Formula, Symmetry, Case, measured, Theory, Remark, Result
free-standing (010) slab of monoclinic (P21/c) HfO₂ with 6 cation layers, -, "pristine surfaces, 2D lattice optimized, areas of the initial as-cut cell", -, r2SCAN+rVV10, the same calculation in HSE06 missed its lab check; the k-mesh can miss a band edge, "ionisation energy (from the bulk band edge, mean of both faces) 8.25 eV"
w-AlN, -, "bismuth replacing aluminum, isotropic average, with 1e20 neutral defects per cm³", -, PBEsol (partly with r2SCAN force constants) + T-matrix and Boltzmann transport, the same calculation in r2SCAN missed its lab check, lattice thermal conductivity at 300 K (free paths limited by boundaries to 20 nm) 26.6 W/(m K); lattice thermal conductivity at 300 K (free paths limited by boundaries to 100 nm) 51.4 W/(m K); lattice thermal conductivity at 300 K (free paths limited by boundaries to 1000 nm) 71.2 W/(m K)
a-Al₂O₃ with a surface OH coverage of 7.2 per nm², -, "reaction MoCl5 → MoCl4* + Cl* at a full inhibitor layer of CF3C2H4SH (bound by CF3C2H4SH + OH* → C3H4SF3* + H2O; 2.7 per nm²), cell footprint 1.11 nm²", -, r2SCAN+rVV10, "not checked against measurements; from a constrained structure, not a true saddle; one patch of a glass that a learned potential made; the slab has a lower form", "transition-state energy (relative to the separated reactants) -0.30 eV; activation barrier (from the adsorbed state) 1.55 eV; shift of the transition-state energy by the inhibitor (inhibited less uninhibited surface, each at its best site) 1.46 eV"
the aqueous reaction HF + SiH3(GeH3) → SiH2F(GeH3) + H2, -, "undissociated molecules at 1 mol/L in pure water, no explicit solvent", -, ωB97M-V/SMD//B3LYP-D4, checked against only a few measurements; the continuum hydrates HF too weakly, Gibbs energy of reaction at 25 °C -81.6 kJ/mol; electronic energy of reaction -78.8 kJ/mol
amorphous Ga-Zn oxide (Ga:Zn = 1:1), -, "O atom (bonded to 1 Ga and 2 Zn; to 2 Ga and 2 Zn without the defect; 3.31 Å from the defect) at interstitial H (charge +1; as a hydroxyl; nearest metals Ga at 2.4 Å, Ga at 2.6 Å, Zn at 2.6 Å, Zn at 2.6 Å and Zn at 2.6 Å)", -, LAK on r2SCAN geometries, such values missed their lab check; a learned potential made the glass; includes a lasting rearrangement of the glass, quadrupole coupling C_Q of ¹⁷O 3.96 MHz
hydroxylated rutile SnO₂(110) with 4.7 terminal OH and 4.7 bridging OH per nm², -, "reaction O-Sn(NMe2)3* + H2O → O-Sn(NMe2)2(OH)* + HNMe2 (co-reactant's ligand exchange; following O-H* + Sn(NMe2)4 → O-Sn(NMe2)3* + HNMe2; the grafted Sn is bonded to one O and one OH of the surface), cell cross-section 1.29 nm² parallel to the surface", -, r2SCAN+rVV10, this method missed its lab check on barriers; a barrierless path may exist; a lower path may exist; sensitive to the slab's thickness, activation barrier (from the adsorbed state) 0.88 eV; transition-state energy (relative to the separated reactants) 0.06 eV; reverse barrier (from the adsorbed products) 0.50 eV
free-standing (111) slab of monoclinic (P21/c) ZrO₂ with 5 cation layers, -, "F substituted for O at 2 F per O, 4 O replaced per 49 Å² on each face", -, r2SCAN+rVV10, not checked against measurements, mean bond length of F bound to 3 cations (inside the film) 2.29 Å; mean Bader charge of F bound to 3 cations (inside the film) -0.80 e
"orthorhombic antipolar HfO₂ (space group No. 61, Pbca) containing strontium on 3.12% of its cation sites and charge-balancing oxygen vacancies on 1.56% of its O sites", -, "polar-phase (001) in-plane lattice, ε∥ = +1%, this phase in its lowest-energy epitaxial orientation, single quasirandom Hf₃₁SrO₆₃ supercell", -, r2SCAN, not checked against measurements, shortest edge of the pseudocubic cell 4.988 Å; middle edge of the pseudocubic cell 5.086 Å; longest edge of the pseudocubic cell 5.312 Å
rs-AlN with 20.8 cation% B, -, "stress-free, Al₃₈B₁₀N₄₈ SQS supercell, one configuration", -, r2SCAN, not checked against measurements, lattice constant a 4.059 Å
"orthorhombic antipolar ZrO₂ (space group No. 61, Pbca) containing nickel on 9.38% of its cation sites and charge-balancing oxygen vacancies on 4.69% of its O sites", -, "stress-free, Zr₂₉Ni₃O₆₁ SQS supercell, one configuration", -, r2SCAN, not checked against measurements, energy relative to the polar Pca21 phase -11.3 meV per formula unit
a-SiO₂ with a surface OH coverage of 4.1 per nm², -, "reaction OH* + iPrOH → OiPr* + H2O (iPrOH = isopropanol), cell footprint 1.45 nm²", -, r2SCAN+rVV10, one patch of a glass that a learned potential made; the slab has a lower form, lower bound on the transition state's imaginary frequency 1026 cm-1; zero-point correction to the transition-state energy (relative to the separated reactants) -0.09 eV
NiSi, Pnma, off-center C on Ni's site, -, LAK + defect scattering theory, not checked against measurements, residual resistivity in the dilute limit (averaged over directions) 29.5 μΩ cm per at.%
amorphous indium-gallium oxide (1:2 In:Ga), -, "In atom (bonded to 5 O; 2.51 Å from the defect) at interstitial H (charge +1; as a hydroxyl; nearest metals Ga at 2.3 Å, In at 2.5 Å, In at 2.5 Å, Ga at 2.7 Å and Ga at 2.9 Å)", -, r2SCAN, "not checked against measurements; a learned potential made the glass; without the cell's charged background, about 0.2 eV higher per unit of positive charge; with the core hole its sign may differ", initial-state In 1s binding-energy shift (relative to its element's mean in the defect-free film) 0.10 eV; initial-state In 1s binding-energy shift (relative to the same atom without the defect) 0.23 eV
gaseous AlH(NMe3), -, name: hydrido(trimethylamine)aluminium, -, B2GP-PLYP-D3(BJ)//ωB97X-D3(BJ), not checked against measurements; more diffuse functions might bind the anion more; the ion is at best metastable, anion vertical detachment energy (the anion is in loosely held pieces) 0.19 eV
bixbyite In2O3, Ia-3, "N on O's site, charge 0, spin 1/2, about C1 symmetry, nucleus: In with 5 O at 2.14 to 2.27 Å and 1 N at 2.18 Å, 2.18 Å from the atom with the most spin", -, r2SCAN on HSE06 geometries, -, quadrupole coupling eQVzz/h of ¹¹⁵In -86.0 MHz; net spin on the atom (in its Voronoi cell) -0.006 electrons
polar orthorhombic (Pca21) ZrO₂ with Te on 6.25% of the cation sites, -, "stress-free, Zr₃₀Te₂O₆₄ SQS supercell, one configuration", -, r2SCAN, not checked against measurements, mean optical permittivity 5.15
"Mn–Rh pair (neutral atoms, isolated)", -, "lowest state found, impact parameter b = 0, vs. Ecm", -, scalar-relativistic CCSD(T), not checked against measurements, distance of closest approach (at 3000 eV) 0.4201 Å
CuAu-ordered Ga₀.₅Al₀.₅As, -, "phosphorus in an interstitial position, ordered phase of the alloy", -, r2SCAN, -, "distance from the P atom to its nearest neighbour, Ga (charge +1) 2.24 Å; distance from the P atom to its nearest neighbour, As (charge 0) 2.30 Å; distance from the P atom to its nearest neighbour, Ga (charge -1) 2.26 Å"
gaseous HfCpMe3, -, name: (cyclopentadienyl)trimethylhafnium, -, ωB97X-D3(BJ), -, Hirshfeld charge on the Hf atom 0.66 e; Hirshfeld charge on the cyclopentadienyl ligand -0.01 e; Hirshfeld charge on each methyl ligand -0.22 e
reaction SiFN(CH₃)₂* → N(CH₃)₂* + SiF* on Si-terminated MnP-type RhSi(011) (axes b < a < c), -, -, -, rev-vdW-DF2, this method missed its lab check; the top lies below the separated reactants or products, activation barrier from the adsorbed reactant 0.64 eV
H₂O + Si(OH)₃(CH₂CH₂SiH₃) reaction yielding SiH₃(CH₂CH₃) + Si(OH)₄ in water, -, "purely implicit solvation in pure water, undissociated molecules at 1 M", -, LC-ωPBE-D3(BJ)/SMD//B3LYP-D4, checked against only a few measurements, Gibbs energy of reaction at 25 °C -102.7 kJ/mol
"Si(100)-(2×1), with one H on each dimer atom", -, "etch step (*Si)2(*SiH)SiH + F2(g) → (*Si)2(*SiH)SiF + HF(g) (F2 replacing H), 1.18 nm² cell", -, HSE06-D3(BJ)//r2SCAN+rVV10, not checked against measurements, "reaction energy (from the separated reactants to the separated products) -6.67 eV; reaction energy (from the separated reactants to the adsorbed products, before desorption) -6.99 eV; desorption energy of the gaseous product 0.33 eV"
(1 1 0)-oriented Ni₂Si surface, Pnma, "outer planes as cut: Ni/Si/Si/Ni at depths of 0.0/0.1/0.4/0.5 Å, axes: 5.0 × 3.7 × 7.0 Å", Ni2Si (Pnma): work function = 4.9 eV, optB88-vdW//rev-vdW-DF2, not checked against measurements, work function 5.00 eV
the gas-phase protolysis Rh(acac)3 + CH3OH → Rh(CH3O)(acac)2 + Hacac, -, "Hacac: acetylacetone (enol), acac: acetylacetonate", -, ωB97M-V//ωB97X-D3(BJ), this method missed its lab check on transition metals' reaction enthalpies, reaction enthalpy at 298 K 148.4 kJ/mol; Gibbs energy of reaction at 100 °C and 1 bar 131.1 kJ/mol; Gibbs energy of reaction at 200 °C and 1 bar 125.9 kJ/mol; Gibbs energy of reaction at 300 °C and 1 bar 120.7 kJ/mol; Gibbs energy of reaction at 400 °C and 1 bar 115.3 kJ/mol